Calculations on the (100) surface of ordered Rb0.2Na0.8I (C2/m, #12) (13.4 Å thick) with r²SCAN yield an ionization energy of 6.13 eV.

Calculations on the (11-20) surface of BeTe2Zn (P3m1, #156) (10.3 Å thick) with HSE12s yield an ionization energy of 5.79 eV.

With optPBE-vdW, we obtain for the (010) surface of Cu2HfSe5Sr2 (C2/m, #12) (8.0 Å thick) an ionization energy of 4.78 eV.

With HISS+SOC, we obtain for the (11-20) surface of N2STh2 (P-3m1, #164) (8.0 Å thick) an ionization energy of 4.52 eV.

Calculations on the (10-10) surface of BiGaTe2 (R-3m, #166) (5.1 Å thick) with DFT-LDA yield an ionization energy of 4.60 eV.

With MS1, we obtain for the (101) surface of K2SCl4Br2 (I4/m) (11.3 Å film) an ionization energy of 6.25 eV.

With r²SCAN+D3(BJ)-ATM, we obtain for the (110) surface of double perovskite Ba2CdO6Te (5.9 Å thick) an ionization energy of 5.78 eV.

Calculations on the (11-20) surface of hexagonal perovskite BaNiO3 (5.6 Å thick) with r²SCAN yield an ionization energy of 4.71 eV.